Simulation summary

Formula & Case & Functional & Remark & IS energy vs. isolated neutral passivated site + H2O(g) [eV] & Transition state (TS) energy with the non-interacting neutral passivated defect and H2O gas molecule as the reference [eV] & Relative energy of the final state (zero = neutral passivated site alone + H2O gas) [eV] \\
\hline
a Si dangling bond (backed by two C and one N) near the interface of nitrided SiO2 on 4H-SiC(11-20) & 0.6 Å into the 4H-SiC from interface 2, total charge 0, reaction: Si-H + H2O → Si-OH + H2 & DFT (r2SCAN) & one path at one site in one model; an end point may not be fully relaxed; not checked against measurements & 1.16 & 1.67 & -0.85 \\